First-principles data

Within r²SCAN, monoclinic CaSbF5 (C2/c, monoclinic) is found to have a me* of 1.60 m₀. C16H6AuCuF10N2 (P1) was studied in r2SCAN+rVV10, where its number of 2p electrons per nitrogen atom in filled states equals 3.7, its centre of gravity of the occupied N 2p states with respect to the top of the valence band equals -5.51 eV, its number of 1s electrons per hydrogen atom in filled states equals 0.6, its centre of gravity of the occupied H 1s states with respect to the top of the valence band equals -6.36 eV, its number of 2p electrons per fluorine atom in filled states equals 5.3 and its centre of gravity of the occupied F 2p states with respect to the top of the valence band equals -6.77 eV. Within r2SCAN+rVV10, monoclinic AuSb4 (P21/c, monoclinic) is found to have a dNN(Au–Sb) of 2.78 angstrom and a shortest Sb–Sb bond length of 2.88 angstrom. monoclinic AgCoSe2 (C2/m, monoclinic) was studied in r²SCAN, where its reflectivity at 450 nm equals 36 %, its reflectivity at 550 nm equals 46 %, its reflectivity at 633 nm equals 44 % and its reflectivity at 650 nm equals 44 %. Within r2SCAN+rVV10, monoclinic BaAgInP2 (C2/m, monoclinic) (remark: elastically unstable) is found to have an elastic modulus c44 of -3.7 GPa, an elastic modulus c55 of 19.4 GPa, an elastic modulus c66 of 17.4 GPa, an elastic modulus c15 of 2.7 GPa, an elastic modulus c25 of 2.9 GPa and an elastic modulus c35 of -6.5 GPa. orthorhombic ordered W0.5Mo0.5Ni2 (Pmmm, orthorhombic) was studied in r²SCAN, where its number of 5d electrons per tungsten atom in filled states equals 5.1, its tungsten 5d band centre (filled states only, Fermi level at zero) equals -3.46 eV, its number of 4d electrons per molybdenum atom in filled states equals 5.4, its molybdenum 4d band centre (filled states only, Fermi level at zero) equals -3.19 eV, its number of 3d electrons per nickel atom in filled states equals 8.8 and its nickel 3d band centre (filled states only, Fermi level at zero) equals -2.33 eV. Within r²SCAN, Ta2Ni9Au (P4/mmm) is found to have a mean atoms-in-molecules (AIM) basin volume for Ta of 12.3 Å^3, a mean atoms-in-molecules (AIM) basin volume for Ni of 11.5 Å^3 and a mean atoms-in-molecules (AIM) basin volume for Au of 17.1 Å^3. hexagonal LiV2B6 (P6/mmm, hexagonal) was studied in r²SCAN, where its real part of the dielectric function at 633 nm equals -7.9 and its imaginary relative permittivity (2nk) at 633 nm equals 26.